First-principles data

DFT (PBEsol) gives scandium substituting for zirconium (next to 3 S and 3 Se) in a sheet of Zr$_2$TiS$_3$Se$_3$ (1 in 6) a computed HOMO-LUMO gap of 0.000 eV and a computed largest energy gap near the Fermi level of 0.276 eV. DFT (PBEsol) predicts that a GdCuGa$_3$(100) slab in I4mm (4.1 Å film) has an average distance from each atom to its closest neighbor of 2.573 Å, an extent of the slab's atomic coordinates along the surface normal of 2.264 Å and a shortest interatomic contact of 2.461 Å.